Simulation summary

Q: What does AM05 give for CsCl-type FeTi?
A: The magnetic moment per atom is 0.0 Bohr magnetons per atom.